[r2SCAN] LiAgF3 (Cmmm): E_form = -2.02 eV/atom